DFT results

* hexagonal Pt5Al (space group #189): hybrid DFT (HSE06) N(E) within ~0.2 eV of E_F 0.685 states/eV per atom, G_H 44.20 GPa, Hill-averaged Young's modulus 125.2 GPa, C11 305.8 GPa, C12 222.3 GPa, C13 222.2 GPa
* Ti2NiB2 (space group P4/mbm), on the lattice of Ti2RuB2: rMS-RPBEl N(E) within ~0.2 eV of E_F 0.854 states/eV per atom
* orthorhombic AgCuAl (space group #69): r2SCAN+rVV10 N(E) within ~0.2 eV of E_F 0.306 states/eV per atom
* Pd2CuIn (space group P4/mmm): vdW-DF3-opt2 N(E) within ~0.2 eV of E_F 0.222 states/eV per atom, ⟨v_F⟩ 6.336 10⁵ m/s, Drude plasma energy ħω_p averaged over directions 4.824 eV, basal-plane Drude plasma energy ħω_p 4.227 eV, intraband plasma energy for polarisation parallel to the c axis 5.839 eV, ρ × λ (directional average) 18.04 10⁻¹⁶ Ω m²